Simulation summary

non-crystalline Si3N4 with 4.3 surface NH2 and 4.3 surface NH per square nanometer, reaction [C5H7O2]* + Hf(NEtMe)4 → NEtMe* + [C5H7O2]Hf(NEtMe)3 (Hf(NEtMe)4 = tetrakis(ethylmethylamido)hafnium) at a full inhibitor layer of acetylacetone (enol) (bound by Hacac + NH2* → C5H7O2* + NH3; 3.4 per nm²), 1.16 nm² slab cell, gas phase at 10 Pa
functional: transition-state theory on ωB97M-V//r²SCAN+rVV10
remark: not checked against measurements; from a constrained structure, not a true saddle; its edge-sharing tetrahedra may be unusually reactive; one patch of a glass that a learned potential made; other bonds change too; the final products' energy is unknown; the slab has a lower form; with estimated vibrations
base-10 logarithm of the per-site net rate in s⁻¹ at 150 °C, assuming no competing reactions: -66.4
base-10 logarithm of the per-site net rate in s⁻¹ at 250 °C, assuming no competing reactions: -54.7
base-10 logarithm of the per-site net rate in s⁻¹ at 350 °C, assuming no competing reactions: -46.7

a-SiO2 slab with 4.1 surface OH per nm², reaction O-H* + GeCl4 → O-GeCl3* + HCl, 1.45 nm² slab cell, gas phase at 10 Pa
functional: transition-state theory on ωB97M-V//r²SCAN+rVV10
remark: r2SCAN+rVV10 missed its lab check on sticking probabilities; a higher saddle may lie on the way; one patch of a glass that a learned potential made; the adsorbed and transition states count from slightly different forms of the surface; the slab has a lower form
base-10 logarithm of the per-site net rate in s⁻¹ at 150 °C, assuming no competing reactions: -6.2
base-10 logarithm of the per-site net rate in s⁻¹ at 250 °C, assuming no competing reactions: -5.1
base-10 logarithm of the per-site net rate in s⁻¹ at 350 °C, assuming no competing reactions: -4.3
base-10 logarithm of the per-site net rate in s⁻¹ at 450 °C, assuming no competing reactions: -3.8

bare Cu(111), reaction [C6H6N]* + Hf(OtBu)4 → OtBu* + [C6H6N]Hf(OtBu)3 (Hf(OtBu)4 = tetrakis(tert-butoxo)hafnium) at a full inhibitor layer of aniline (bound by aniline → C6H6N* + ½ H2; 5.4 per nm²), less one molecule per cell,, 1.48 nm² cell, gas at 10 Pa
functional: transition-state theory on optB88-vdW//r²SCAN+rVV10
remark: not checked against measurements; a higher saddle may lie on the way; a surface atom is drawn up, over an unknown barrier; an inhibitor lifts off the surface, over an unknown barrier; an unconfirmed saddle; with estimated vibrations
base-10 logarithm of the per-site net rate in s⁻¹ at 150 °C, assuming no competing reactions: -20.3
base-10 logarithm of the per-site net rate in s⁻¹ at 250 °C, assuming no competing reactions: -17.3
base-10 logarithm of the per-site net rate in s⁻¹ at 350 °C, assuming no competing reactions: -15.2

clean (0001) facet of Ru, reaction Ru(EtCp)2 → C14H17Ru* + H* (by C-H scission; Ru(EtCp)2 = bis(ethylcyclopentadienyl)ruthenium) at a full inhibitor layer of diethyl sulfide (bound by Et2S → C2H5S* + C2H5*; 2.5 per nm²), less one molecule per cell,, 1.57 nm² slab cell, gas phase at 10 Pa
functional: transition-state theory on rev-vdW-DF2//r²SCAN+rVV10
remark: not checked against measurements; an unconfirmed saddle; assumes that the H is carried off; the inhibitors move aside, over an unknown barrier; with estimated vibrations
base-10 logarithm of the per-site net rate in s⁻¹ at 150 °C, assuming no competing reactions: 2.7
base-10 logarithm of the per-site net rate in s⁻¹ at 250 °C, assuming no competing reactions: 1.9
base-10 logarithm of the per-site net rate in s⁻¹ at 350 °C, assuming no competing reactions: 1.4

W native oxide, modeled as a-WO3 with 4.1 OH/nm², reaction O-H* + MoCp2H2 → O-MoH2(C5H5)* + CpH (MoCp2H2 = bis(cyclopentadienyl)dihydridomolybdenum), 1.46 nm² slab cell, gas phase at 10 Pa
functional: transition-state theory on r²SCAN+rVV10
remark: this method missed its lab check on sticking probabilities; one patch of a glass that a learned potential made
base-10 logarithm of the per-site net rate in s⁻¹ at 150 °C, assuming no competing reactions: -3.5
base-10 logarithm of the per-site net rate in s⁻¹ at 250 °C, assuming no competing reactions: -1.2
base-10 logarithm of the per-site net rate in s⁻¹ at 350 °C, assuming no competing reactions: -0.3
base-10 logarithm of the per-site net rate in s⁻¹ at 450 °C, assuming no competing reactions: 0.2

clean TiN(100) surface, reaction MoF6 → MoF5* + F* at a full inhibitor layer of pyridine (bound by pyridine → C5H4N* + ½ H2; 4.5 per nm²), 1.78 nm² slab cell, gas phase at 10 Pa
functional: transition-state theory on optB88-vdW//r²SCAN+rVV10
remark: not checked against measurements; each molecule is taken to wait as the bound ion; from a constrained structure, not a true saddle; its electronic state is in doubt; the adsorbed precursor is ionized, so this holds only at about one per cell; the product can fall back, so it assumes a further step that takes 1 s; the top may be a constrained point on the way into the layer; with estimated vibrations
base-10 logarithm of the per-site net rate in s⁻¹ at 250 °C, assuming no competing reactions: -2.2
base-10 logarithm of the per-site net rate in s⁻¹ at 400 °C, assuming no competing reactions: -2.1
base-10 logarithm of the per-site net rate in s⁻¹ at 550 °C, assuming no competing reactions: -2.0

clean (110) facet of W, reaction MoF6 → MoF4* + F* + F* (in which further bonds part too), 1.13 nm² slab cell, gas phase at 10 Pa
functional: transition-state theory on rev-vdW-DF2//r²SCAN+rVV10
remark: this method missed its lab check on sticking probabilities; a higher saddle may lie on the way; a structure isn't fully relaxed; its electronic state is in doubt; other bonds change too; the saddle may be that of another motion; with estimated vibrations
base-10 logarithm of the per-site net rate in s⁻¹ at 150 °C, assuming no competing reactions: 4.2
base-10 logarithm of the per-site net rate in s⁻¹ at 250 °C, assuming no competing reactions: 4.2
base-10 logarithm of the per-site net rate in s⁻¹ at 350 °C, assuming no competing reactions: 4.2
base-10 logarithm of the per-site net rate in s⁻¹ at 450 °C, assuming no competing reactions: 4.1

a-HfO2 slab with 6.7 surface OH per nm², reaction O-[C3H9Si]* + Hf(OtBu)4 → O-Hf(OtBu)3* + [C3H9Si]OtBu (Hf(OtBu)4 = tetrakis(tert-butoxo)hafnium) at a full inhibitor layer of (dimethylamino)trimethylsilane (bound by SiMe3(NMe2) + H* → SiC3H9* + C2H7N; 2.5 per nm²), 1.19 nm² slab cell, gas phase at 10 Pa
functional: transition-state theory on r²SCAN+rVV10
remark: not checked against measurements; crowded by its periodic images; one patch of a glass that a learned potential made; with estimated vibrations
base-10 logarithm of the per-site net rate in s⁻¹ at 150 °C, assuming no competing reactions: -21.5
base-10 logarithm of the per-site net rate in s⁻¹ at 250 °C, assuming no competing reactions: -19.0
base-10 logarithm of the per-site net rate in s⁻¹ at 350 °C, assuming no competing reactions: -17.3